Computed values

| crystal | space group | method | result |
|---|---|---|---|
| ReMnCo2 | Cmcm | DFT (r2SCAN) | formation energy 0.0 eV per atom |
| CuO2 | Pnnm | r²SCAN+U+rVV10 | bulk modulus 128 GPa |
| BaGdB4C4 | P4/mbm | DFT (r2SCAN) | volume 12 Å³ per atom |
| CsPaO3 | Pm-3m | DFT-PBEsol | bulk modulus 141 GPa |